Q: What does rev-vdW-DF2 give for tetragonal Cu2MoTe4 in I-42m, tetragonal?
A: The calculated minimum direct band gap is 0.48 eV.